chalcopyrite CuBSe2, (1 1 0) surface plane, slab thickness = 7.4 Å
functional: WC
electron affinity: 3.8 eV

Al3Ag4 in R3, neutral Ag vacancy (site 1 of 2), in the silver-rich limit, using a cell of 28 atoms
functional: r2SCAN+SOC
remark: doubtful: it includes the strain energy of another functional's geometry
defect formation energy: 0.6 eV

CuAgSr in P-6m2, (11-20) surface plane, slab thickness = 13.4 Å
functional: GGA-PBEsol
surface energy: 0.9 J/m2

Ca2LaYGa4SiGe3 in Cm
functional: r2SCAN+SOC
calculated band gap: 0.0 eV

RhMg4Ca in Pmma
functional: rVV10
density of states within about 0.4 eV of the Fermi level: 0.544 states/eV per atom

AgBO2 in C2/c, (0 0 1) surface plane, slab thickness = 3.8 Å
functional: GW (G0W0 from r2SCAN)
calculated smallest direct gap: 6.777 eV

TaTi2Sb in P4/mmm, (1 1 0) surface plane, slab thickness = 9.7 Å
functional: SevenNet-0 (machine-learned potential)
surface energy: 1.2 J/m2

Ru2LaSiAs in I4mm, neutral As vacancy, calculated in a cell of 25 atoms
functional: r2SCAN+SOC
density of states within about 0.4 eV of the Fermi level: 0.562 states/eV per atom

BiMgO3 in R3, Na substituting for Mg (site 2 of 2), substituted fraction x = 1/8
functional: r²SCAN
lattice constant a: 5.568 Å
lattice constant c: 14.30 Å
mean distance from the doped site to its 6 nearest neighbours: 2.289 Å
change in volume per atom: 1.523 %

Sc2InS in R-3m, (11-20) surface, 5.3 Å film
functional: r²SCAN
mean distance to the nearest neighbour: 2.635 Å
distance between the film's outermost nuclei: 3.931 Å
shortest distance between two atoms: 2.479 Å

GaZnCu2Y4 in R-3m, Pb substituting for Ga, substituted fraction x = 1/4
functional: r²SCAN
lattice constant a: 4.997 Å
lattice constant c: 24.72 Å
mean distance from the doped site to its 8 nearest neighbours: 3.178 Å
change in volume per atom: 1.708 %

SnS2 in R-3m, Hf substituting for Sn (site 2 of 2), substituted fraction x = 1/12
functional: HSE06+D3(BJ)
remark: doubtful: it includes the strain energy of another functional's geometry
substitution energy: -3.2 eV

RuTi3Zr2N6 in C2/m, (0 1 0) surface plane, slab thickness = 9.2 Å
functional: r2SCAN+D3(BJ)
work function: 3.0 eV

Nb3VGa2C2 in P3m1, (11-20) surface, 7.7 Å film
functional: HSE
remark: doubtful: it includes the strain energy of another functional's geometry
surface energy: 2.7 J/m2

NbTlOF4 in C2, (1 0 0) surface plane, slab thickness = 9.3 Å
functional: GGA-PBEsol
electron affinity: 3.9 eV

CuHg2AlS4 in I-4, Au substituting for Hg (site 2 of 2), 1 in 10
functional: GGA-PBEsol
remark: doubtful
net spin moment of the cell: 0.179 μB
largest spin moment on one atom: 0.032 μB

Sc3P2 in Pnma, As substituting for P (8-fold site), 6.25% As doping
functional: MS-PBEl
density of states within about 0.4 eV of the Fermi level: 0.672 states/eV per atom

Al2Ru in I4/mmm, Co substituting for Al, substituted fraction x = 1/32
functional: r²SCAN
substitution energy: 1.7 eV

Cr4MoHf in F-43m, Ta substituting for Hf, substituted fraction x = 1/4
functional: HISS
density of states within about 0.4 eV of the Fermi level: 0.573 states/eV per atom

GaCo6MgC2 in Fm-3m, neutral Co on the Mg site, calculated in a cell of 40 atoms
functional: v2-sregTM
density of states within about 0.4 eV of the Fermi level: 0.655 states/eV per atom
spin polarisation near the Fermi level: -18.05 %
largest spin moment on one atom: 2.208 μB

TiTa2HfSe8 in Cm, atomically thin sheet, 1 ML
functional: r2SCAN+D3(BJ)
mean distance to the nearest neighbour: 2.582 Å
height between the outermost atoms: 3.233 Å
lattice constant a: 3.566 Å
lattice constant b: 12.40 Å

Pt2Ta in I4/mmm, (0 0 1) surface plane, slab thickness = 16.8 Å
functional: GGA-PBEsol
surface energy: 2.6 J/m2

TlI3 in Pnma, (0 0 1) surface plane, slab thickness = 9.6 Å
functional: HSE12
calculated band gap: 3.0 eV

ordered Mg0.5Hg0.5Se in Pna2_1
functional: r²SCAN
energy of formation: -0.8 eV/atom